First-principles data

Within PW91, the (110) surface of CdZnTe2 (I-42d) (8.9 Å film) (remark: doubtful: it includes the strain energy of another functional's geometry) is found to have an E_surf of 0.21 J/m2.

A (0001)-oriented surface of hcp Cd (t_film = 11.3 Å) was studied in PBEsol, where its E_surf equals 0.30 J/m2. Experiment gives Cd (phase not stated) a mean surface energy of 0.675 J/m² (563 to 573 K).

A (100)-oriented surface of RuPd₂NiGe₂ (#129) (t_film = 3.6 Å) was studied in LDA (remark: doubtful: it includes the strain energy of another functional's geometry), where its E_surf equals 1.72 J/m2.

A (010)-oriented surface of ordered Cs₀.₅Rb₀.₅ (#11) (t_film = 16.8 Å) was studied in PBEsol, where its E_surf equals 0.08 J/m2.

A (001)-oriented surface of Th2S3-type Ti₂O₃ (t_film = 4.1 Å) was studied in AM05 (remark: doubtful: it includes the strain energy of another functional's geometry), where its E_surf equals 1.92 J/m2.

A (100)-oriented surface of Co₆Pd (#12) (t_film = 11.7 Å) was studied in PW91 (remark: doubtful: it includes the strain energy of another functional's geometry), where its E_surf equals 2.75 J/m2.

Within PBEsol, a (110)-oriented surface of B2 CoAl (t_film = 12.0 Å) is found to have an E_surf of 2.40 J/m2.

Within MACE-MPA-0 (machine-learned potential), the (11-20) surface of In3AsSb2 (P3m1) (4.5 Å film) is found to have an E_surf of 0.33 J/m2.